Computed values

1. F/Rh(100) with 3.5 F atoms nm⁻² adsorbed on the originally clean surface, removal of one surface atom as RhF3(g), lateral cell area of 1.15 nm²: RPBE//r2SCAN+rVV10 (remark: not checked against measurements; an upper bound) energy cost of removal at the easiest site found, with any ligands abstracted from the surface 4.03 eV